Simulation summary

cubic SbPo [Fm-3m, #225] by isotropic Eliashberg theory in PBEsol → superconducting transition temperature from isotropic Eliashberg theory 3.0 K